Formula & Space group & System & Functional & Remark & Result & expt. \\
\hline
Cu3Ho3Sb4 & I-43d & - & r2SCAN & - & electron-phonon coupling λ with 0.1 holes per atom in r2SCAN 0.48; logarithmic mean energy of the phonons that couple with 0.1 holes per atom in r2SCAN 9.6 meV; superconducting temperature by anisotropic theory with 0.1 holes per atom in r2SCAN 1.1 K; superconducting temperature with 0.1 holes per atom in r2SCAN 1.0 K & - \\
Ga3PdCa2 & Cm & - & r2SCAN & - & density 5.30 g/cm³; energy above competing phases -7 meV/atom; cohesive energy 3.49 eV/atom; states at Fermi level 0.32 per eV per atom & - \\
Pb2TeBr2 & P-3m1 & - & HSEsol & - & volume 35.2 Å³ per atom & - \\
BeGeAs2 & I-42d & - & HSE06 & - & theoretical least direct gap 1.71 eV; theoretical band gap with spin-orbit coupling 1.18 eV & - \\
Pd8Te & I4/mmm & - & r2SCAN & - & ratio of the second-greatest to the greatest of the three principal plasma energies 0.91; share of sunlight that a flat surface absorbs 29 %; transmittance of daylight through a film 10 nm thick 24 %; plasmonic quality −ε1/ε2 at 800 nm 0.75; reflectance at 800 nm 75 %; contrast of the reflectance between polarisations at 800 nm 0 points & - \\
BeB2C2 & Pmmn & - & r2SCAN+rVV10 & - & net magnetic moment 0.00 μB per atom & - \\
Ga2InN3 & Cmc2_1 & - & r2SCAN & - & volume 12.6 Å³ per atom & - \\
PtNa2O2 & Immm & - & strained cells' levels (r2SCAN, without spin-orbit coupling) & - & holes' deformation potential 1.8 eV & - \\
MgSc3C4 & Immm & - & r2SCAN & - & volume 12.1 Å³ per atom & - \\
HfTa2Te6 & C2/m & - & r2SCAN+rVV10 & - & plasma frequency along a 1.78 eV; plasma frequency along b 3.55 eV; plasma frequency along c 2.40 eV; highest plasma frequency of any direction 3.55 eV & - \\
AgCu4Tm & F-43m & - & r2SCAN & - & density 10.16 g/cm³; energy above competing phases -51 meV/atom; states at Fermi level 0.56 per eV per atom & - \\
GaCo2Fe8 & C2/m & - & r2SCAN & - & density 8.13 g/cm³; energy above competing phases 45 meV/atom; cohesive energy 4.60 eV/atom; states at Fermi level 0.45 per eV per atom & - \\
Bi3AgO6 & P2/m & - & HSEsol & - & net magnetic moment 0.00 μB per atom & - \\
TiRb2TeO6 & R3 & - & DD-RSH-CAM with spin-orbit coupling & - & theoretical excess of the least direct gap over the band gap by DD-RSH-CAM 0.00 eV & - \\
AlKTe2 & I4/mcm & - & derived from first-order quasi-harmonic phonons in HSE06 (with r2SCAN's k-mesh correction) & - & mismatch between 17 × 10⁻⁶/K and the mean linear thermal expansion at 300 K by HSE06 13.21 10⁻⁶/K & - \\
TaFeCa2O6 & P2_1/m & - & Boltzmann equation in r2SCAN & - & share of the lattice thermal conductivity that is tunnelling between modes at 300 K by the Boltzmann equation in r2SCAN 15.75 %; mean width of the phonons, as a share of their frequency, at 300 K by the Boltzmann equation in r2SCAN 2.82 % & - \\
ReTi2B2 & P4/mbm & (201) slab & r2SCAN & - & surface energy 3.38 J/m² & - \\
ZrSiO4 & I41/amd & - & r2SCAN & - & static dielectric constant 12.4 & static permittivity = 12 (tetragonal) \\
Ni9SiSb2 & P-3m1 & - & r2SCAN & - & volume 11.9 Å³ per atom & - \\
Mg6Pd & Cmcm & (130) surface & r2SCAN & - & surface energy 0.91 J/m² & - \\
Ge4Te3Se & R3m & - & Boltzmann equation in r2SCAN+rVV10 & - & share of the lattice thermal conductivity that is tunnelling between modes at 300 K by the Boltzmann equation in r2SCAN 6.81 %; ratio of the best direction's lattice thermal conductivity to the worst's at 300 K by the Boltzmann equation in r2SCAN 1.28; lattice thermal conductivity in its worst direction at 300 K by the Boltzmann equation in r2SCAN 1.97 W/(m K); mean width of the phonons, as a share of their frequency, at 300 K by the Boltzmann equation in r2SCAN 2.02 %; mean lattice thermal conductivity in r2SCAN with dispersion forces at 300 K 2.34 W/(m K) & - \\
hcp Pd & - & - & r2SCAN & - & formation energy 0.03 eV per atom & - \\
V2TaN3 & C2/m & double counting: following, bands: r2scan, kelvin: 600, wavelength: 633 & r2SCAN+DMFT at 600 K with no U on the anions, paramagnetic, from the conductivity under 0.5 eV & as a metal, which may be false & plasma energy of the conductivity under 0.5 eV by DMFT 4.87 eV & - \\
Bi2Te2S & R-3m & - & r2SCAN+rVV10 & - & lattice thermal conductivity along a at 300 K by the Boltzmann equation in r2SCAN 2.73 W/(m K); lattice thermal conductivity along b at 300 K by the Boltzmann equation in r2SCAN 2.73 W/(m K); lattice thermal conductivity along c at 300 K by the Boltzmann equation in r2SCAN 0.79 W/(m K); free path beyond which half of the heat is carried at 300 K by the Boltzmann equation in r2SCAN 33.4 nm; mean lattice thermal conductivity with one isotope of each element at 300 K by the Boltzmann equation in r2SCAN 2.09 W/(m K); share of the heat-carrying phonons' scattering that is by four-phonon collisions at 300 K by the Boltzmann equation in r2SCAN 10.0 % & - \\